Computed values

When CrMnPGe in P3m1 is calculated with PBEsol (remark: not the ground state), the N(E) within ~0.2 eV of E_F is 0.913 states/eV per atom, the average band velocity magnitude at E_F is 1.940 10⁵ m/s, the spin polarization P close to the Fermi level is 46.91 % and the maximum local spin moment is 1.053 Bohr magnetons. We ran RPBE on Rb4CuSbBr3 in P-6m2 and found that its N(E) within ~0.2 eV of E_F is 0.326 states/eV per atom.